Simulation summary

| crystal | case | method | remark | result |
|---|---|---|---|---|
| clean β-Si$_{3}$N$_{4}$(10$\bar{1}$0) surface | surface N atom (bonded to H and 2 Si; donating an H bond to N; level with the adsorbate-free surface's top heavy atom) beside reacted aniline (split into C6H6N (on Si) and H (on N)), surface coverage 0.76 nm⁻² | HSE06 ΔSCF on r²SCAN+rVV10 geometries | its lab check passed, but had no case like this; other products may be lower | core-level N 1s binding energy (from the vacuum level of the adsorbate-free surface, calibrated to one measured line) 403.35 eV; core-level N 1s binding-energy shift (relative to the substrate's own line) -0.24 eV |
| bare monoclinic HfO2(001) | N atom (in C10H30N5Ta; bonded to 2 C and Ta; one of 3 alike) of reacted Ta(NMe2)5 (split into C8H24N4Ta (on Hf and O) and C2H6N (on Hf)), coverage 0.95 per nm² | HSE06 ΔSCF on r²SCAN+rVV10 geometries | its lab check passed, but had no case like this; the surface is metastable, as it has a lower form; includes a rearrangement of the slab; other products may be lower | core-level N 1s binding energy (from the vacuum level of the adsorbate-free surface, calibrated to one measured line) 403.42 eV |
| bare monoclinic ZrO2(-111) | N atom (bonded to 2 C and Si, and to Zr of the surface; one of 2 alike) of intact adsorbed SiH(NMe2)3, coverage 0.75 per nm² | r²SCAN ΔSCF on r²SCAN+rVV10 geometries | its lab check passed, but had no case like this | core-level N 1s binding energy (from the vacuum level of the adsorbate-free surface, calibrated to one measured line) 402.93 eV |
| SiO$_{2}$ (amorphous, dried, strained and exposed Si, free OH: 1.4/nm²) | N atom (bonded to 2 C and Zr) of intact adsorbed ZrCp(NMe2)3, surface coverage 0.69 nm⁻² | HSE06 ΔSCF on r²SCAN+rVV10 geometries | its lab check passed, but had no case like this; one small patch, and a learned potential made the glass; the surface is metastable, as it has a lower form; partly dissociated, with a bond stretched by over 18%; at best metastable, as a reacted form is lower | core-level N 1s binding energy (from the vacuum level of the adsorbate-free surface, calibrated to one measured line) 404.51 eV |
| distorted, bare (100) slab of cubic TaN | N atom (bonded to H and 2 C, and to Ta of the surface) of intact adsorbed pyrrole, surface coverage 0.65 nm⁻² | RPBE ΔSCF on r²SCAN+rVV10 geometries | its lab check passed, but had no case like this; the thin slab distorts; the surface is metastable, as it has a lower form; the slab is probably too thin, so it may be 0.4 eV off | core-level N 1s binding energy (from the Fermi level, calibrated to one measured line) 400.00 eV; core-level N 1s binding-energy shift (relative to the substrate's own line) 1.55 eV |